DFT results

1. silver antimony sulfide(100) surface (Pnma), 12.4 Å film: optPBE-vdW electron affinity 5.03 eV
2. La2Sr(10-10) surface (P-3m1), 16.4 Å film: r2SCAN+SOC (remark: doubtful: it includes the strain energy of another functional's geometry) surface energy 0.61 J/m²
3. Fe2Pt9Ag (P4/mmm), neutral Pt vacancy (site 1 of 4), 48-atom cell, from the pure elements: MACE-MPA-0 (machine-learned potential) defect formation energy 1.02 eV
4. Cu4Sc3Si4 (C2/m), Ge on the Si site (GeSi) (3-fold site), 1 in 12: GGA-PBEsol substitution energy 0.07 eV
5. GaSrN(100) surface (P4/nmm), 13.2 Å film: r²SCAN calculated band gap 0.00 eV
6. GaTlO2(010) surface (Ima2), 12.0 Å film: HISS electron affinity 2.18 eV
7. K2MgGeS4 (C2): GW (G0W0 from PBE) calculated smallest direct gap 4.585 eV
8. SnCdS2 (P4/mmm), neutral antisite S on the Sn sublattice (SSn), 32-atom cell, from the pure elements: HSE (remark: doubtful: it includes the strain energy of another functional's geometry) defect formation energy 2.68 eV
9. IrLa (P6_3/mmc): BEEF-vdW density of states within about 0.4 eV of the Fermi level 0.452 states/eV per atom
10. Sc6P2Te3S (P-1), As substituting for P, 1 in 6: SG4 substitution energy 0.41 eV
11. α-Ga2O3 (R-3c), Li substituting for Ga, 1 in 16: r2SCAN+rVV10 net spin moment of the cell 2 μB, largest spin moment on one atom 0.290 μB
12. GaRhLa (P4/nmm): r²SCAN lattice constant a 4.334 Å, lattice constant c 7.187 Å, density 7.663 g/cm³, mean distance to the nearest neighbour 2.728 Å, shortest distance between two atoms 2.544 Å
13. FePTe (P2_1/c): GGA-PBEsol calculated widest gap near the Fermi level 0.739 eV, calculated gap between filled and empty levels 0.739 eV
14. Bi5Y6Te (C2/m): r2SCAN+D3(BJ) calculated band gap 0.00 eV
15. Nb3Hf5CN7 (Pm), neutral Nb-site vacancy (VNb) (site 2 of 3), 32-atom cell: r2SCAN+SOC density of states within about 0.4 eV of the Fermi level 0.272 states/eV per atom
16. Ni2CoV3 (P4/mmm): r2SCAN+rVV10 volume 11.4 Å³ per atom
17. MnMo5Nb6 (Immm), neutral interstitial H (H_i), 24-atom cell, from the pure elements: BEEF-vdW (remark: doubtful: it includes the strain energy of another functional's geometry) defect formation energy 0.13 eV
18. Ag2GaBS4 (I-4): PET-MAD-S 1.6 (machine-learned potential) lowest optical phonon at the zone centre (negative if imaginary) 32.43 cm⁻¹
19. Pd5Pt2Fe2(010) surface (C2/m), 3.8 Å film: HSE work function 4.77 eV
20. RhNaS2 (P-3m1): PBEsol+DMFT largest lasting moment of a d shell in the paramagnet 0.000 μB, largest instantaneous moment of a d shell 1.159 μB
21. Au2Mg2Ba (I4/mmm), neutral Mg-site vacancy (VMg), 25-atom cell, from the pure elements: PET-MAD-S 1.6 (machine-learned potential) defect formation energy 1.11 eV
22. FePd3Ni4 (I4/mmm): GGA-PBEsol net moment 0.81 μB per atom
23. V2Hf3Se9Te (P3m1), Nb on the vanadium site (Nb_V) (next to 6 Se), 1 in 6: HSE06+D3(BJ) net spin moment of the cell 7.342 μB, largest spin moment on one atom 1.866 μB
24. zinc selenide(11-20) surface (R3m), 9.9 Å film: HSE calculated smallest direct gap 2.930 eV [experimental value: bulk ZnSe (cubic, F-43m): band gap 2.8 eV]
25. Nb5Te4 (I4/m), N substituting for Te, 1 in 12: rev-vdW-DF2 density of states within about 0.4 eV of the Fermi level 0.591 states/eV per atom
26. AgCuPd2Ni2 (P-1): MACE-MPA-0 (machine-learned potential) volume 13.8 Å³ per atom
27. AlNiRu(001) surface (Cmcm), 5.7 Å film: GGA-PBEsol mean distance to the nearest neighbour 2.498 Å, distance between the film's outermost nuclei 3.931 Å, shortest distance between two atoms 2.435 Å
28. InAgMg2Ba (I4mm), neutral Mg-site vacancy (VMg), 45-atom cell: GGA-PBEsol density of states within about 0.4 eV of the Fermi level 0.681 states/eV per atom
29. HfSeTe (Cm): rVV10 density of states within about 0.4 eV of the Fermi level 0.213 states/eV per atom
30. GeHfO3(11-20) surface (R3m), 5.8 Å film: sX-LDA calculated band gap 4.09 eV
31. HfIrCoAl (I-4m2): GGA-PBEsol volume 14.5 Å³ per atom
32. Al3Rh(0001) surface (P6_3/mmc), 11.6 Å film: GGA-PBEsol work function 3.95 eV